crystal, symmetry, theory, remark, highest mode slope [cm-1/GPa], highest mode Gruneisen parameter, least Gruneisen parameter of modes from 50 cm-1, bulk modulus [GPa]
NiFe2P2O8, "P2_1/c, no. 14", r2SCAN+U, -, 4.1, 0.35, 0.1, 97
spinel Sc2FeS4, -, r2SCAN, -, 7.1, 1.54, -0.9, 79
epsilon1-copper germanide, "Pmmn, no. 59", r2SCAN, -, 3.9, 2.28, 1.9, 144
CaSi(PO4)2, C2/m, r2SCAN, -, 3.8, 0.27, 0.13, 88
Ti5Se4, "I4/m, no. 87", r2SCAN, -, 4.3, 0.77, -1.0, 55
AuBe5, F-43m, r2SCAN, -, 7.0, 1.22, 1.15, 144
ordered GaSb0.25As0.75, "P-43m, no. 215", r2SCAN+rVV10, -, 4.5, 1.22, -1.3, 69
CaCu5-type Fe5Y, -, r2SCAN, "In frozen waves, with the same functional and other k-points, the mode nearest to the one at 67 cm⁻¹ lies at 81, so that frequency is doubtful", 4.9, 1.87, -0.1, 118
CeAu2Al2, P4/nmm, r2SCAN, -, 6.8, 2.13, 1.4, 101
Bi2Ba2O5, "P2_1/c, no. 14", r2SCAN, -, 5.7, 0.42, -5.3, 44
Nb8Cu2O21, "C2/m, no. 12", r2SCAN, -, 4.0, 1.00, -3.7, 225
hafnium diphosphide, "Pnma, no. 62", r2SCAN, -, 2.3, 0.78, 0.4, 136
lanthanum monogermanide, "Cmcm, no. 63", r2SCAN, -, 4.8, 1.71, 0.9, 64
SrPtB2O6, "R-3, no. 148", r2SCAN, -, 5.9, 0.56, 0.03, 121
Pt2Si3, "P6_3/mmc, no. 194", r2SCAN, -, 3.6, 1.83, 1.6, 179
LaTa3O9, C2/m, r2SCAN, -, 6.8, 1.54, -5.6, 221